DFT results

At the HSE06 level, ScGe2SbSe2S3 in Cm (remark: doubtful: the cell and its end members may not have kept one structure) shows a mixing enthalpy with respect to Cm ScGe2SbSe5 and Cm ScGe2SbS5 of 6.364 meV per atom.